Computed values

ZrCp(NMe2)3 adsorbed on bare Ru(0001), coverage 0.99 per nm², intact by r2SCAN+rVV10 (remark: partly dissociated, with a bond stretched by over 18%) -> shortest adsorbate–surface Zr–Ru distance 2.74 Å, shortest adsorbate–surface C–Ru distance 2.12 Å, maximum change in Zr–C bond length upon adsorption 2.256 Å, largest change in C–C bond distance upon adsorption 0.088 Å, maximum change in Zr–N bond length upon adsorption 0.079 Å
gaseous PhEt, name: ethylbenzene by binary-encounter-Bethe (BEB) theory on G0W0 levels//ωB97X-D3(BJ) (remark: not checked against measurements) -> E(σ_max) for electron-impact ionization 72 eV
amorphous ternary oxide containing indium and zinc in a mole ratio of 5 to 1, O atom (neighbours In at 2.12 Å (which has 5 O), In at 2.23 Å (6 O), In at 2.40 Å (6 O), In at 2.43 Å (6 O); 1.73 Å from the defect) at an O vacancy with one H 4.1 Å away (charge +1; as H on metal; the missing O was bonded to 4 In; the metals nearest to the vacant site are In at 2.2 Å, In at 2.3 Å, In at 2.5 Å, In at 2.7 Å and Zn at 2.9 Å) by LAK ΔSCF on r2SCAN geometries (remark: not checked against measurements; a learned potential made the glass; without the cell's charged background, about 0.2 eV higher per unit of positive charge) -> O 1s XPS binding energy shift vs. the mean over O atoms in the defect-free film 0.12 eV
reaction Al(C2H5)3* → Al(C2H5)2* + C2H5* on Al-terminated Al3Ti(110) whose surface already holds 5.0 C2H5 per nm², periodic surface cell of 1.4 square nanometres by RPBE//rev-vdW-DF2 (remark: the layer rearranges into a higher form than its reference, and a lower one may exist; further bonds break past the saddle) -> apparent activation energy relative to the gas-phase reactant 3.69 eV
initially bare cubic TaN(100), then modified (N replaced by 3 F: 2.6 per nm²), recoil ejection of F from the surface, fluorine at the very top of the slab, attached through 1 F–Ta bond, recoiling perpendicularly outward, 0 K, 0.77 nm² cell by DFT-r2SCAN -> pre-recoil F–Ta bond distance between the kicked species and the surface 1.91 Å, atoms-in-molecules (AIM) charge on the kicked F before the impulse -0.67 e, mean Bader charge on the bonded Ta neighbors before the kick 2.21 e
wurtzite gallium mononitride in P63mc, Re(Ga) defect, charge +3, spin 1/2, about Cs symmetry, nucleus: N with 1 Re at 1.87 Å and 3 Ga at 2.05 to 2.11 Å, 1.87 Å from the atom with the most spin, mean of 2 alike by DFT-HSE06 -> ¹⁴N isotropic hyperfine coupling constant -1.48 MHz, dipolar hyperfine coupling T of ¹⁴N (A∥ = A_iso + 2T) 3.27 MHz, C_Q(¹⁴N) -0.73 MHz, nuclear quadrupole coupling asymmetry η 0.65, site spin magnetisation (Voronoi-cell integration) 0.048 electrons, N_p↑ − N_p↓ in the atom's PAW sphere 0.018 electrons
orthorhombic Hf0.5Zr0.5O2 capacitor with W(001) electrodes and 6.0 excess oxygen atoms per nm², Hf atom (bonded to 6 O at 2.02 to 2.71 Å and 1 N at 2.14 Å; bonded to the added N; 3.0 Å into the orthorhombic Hf0.5Zr0.5O2 from the electrode's outer plane that the polarization points away from) at N on O's site (1.3 Å outside the electrode's outer plane that the polarization points away from) in a stack by r2SCAN ΔSCF (remark: atoms' shifts narrowly missed their lab check; one small model of the interface; the stack has a lower, rebuilt form; the shift's zero is unsure by a few tenths of an eV; the frozen core made Hf's shifts 21% too large in test molecules) -> hafnium 4f binding-energy shift relative to the mean line of defect-free orthorhombic Hf0.5Zr0.5O2 atoms 3 to 5.5 Å from the metal -0.46 eV
fourth transition state (TS4) of OH⁻ attack on the Si-N bond of the silicon nitride model cluster SiF3-NHSiH3 in water, 4 further explicit waters, etchant at 1 mol/L, associative path; at this point: Si-N breaks by ωB97M-V/SMD//B3LYP-D4 -> WBI(Si–N_leaving) 0.25, IAO partial charge of the central Si 1.98 e, leaving-nitrogen IAO charge -0.96 e
hydroxylated (101) face of α-cristobalite SiO2 with 4.9 OH nm⁻² present as single silanols, band of the O-H stretch of weakly hydrogen-bonded OH bonded to Si (the lower in wavenumber of 2 such; 3 modes per cell) at the reacting site before the step O-SiMe3* + Al2Me6 → O-Al2Me5* + SiMe4 (earlier: SiMe3(NMe2) binds at O-H and loses NMe2 as HNMe2), slab model with a cell area of 1.6 nm² by rev-vdW-DF2 -> average bond length for the stretching mode 0.981 Å
SH/H-terminated Ge(100)-(2×1), one of each per dimer, with all SH groups on the same side of the dimer row, reaction S-H* + InMe3 → S-InMe2* + CH4 (first ligand exchange), 1.28 nm² simulation cell by RPBE//r2SCAN+rVV10 (remark: r2SCAN+rVV10 missed its lab check on barriers) -> surface reaction barrier from the adsorbed reactant, E_act 0.54 eV, apparent barrier referenced to separated reactants 0.76 eV, energy barrier of the reverse surface reaction, from adsorbed products 2.21 eV, effective energy barrier including the desorption step (largest climb from any state to any later state) 0.76 eV
substitutional C on an O site with added H near the amorphous HfO2/amorphous In3GaZn2O8 interface, 2.5 Å from interface 1 on the amorphous In3GaZn2O8 side by DFT-HSE06 (remark: one site in one model) -> total spin magnetic moment (q = -1) 0.00 μB
wurtzite beryllium monoxide, Au(i) defect by DFT-HSE06 (remark: a lower state may be missing; the carriers may be the host's own; a further charge may be stable; this method missed its lab check) -> lowest charge state that is stable -1 e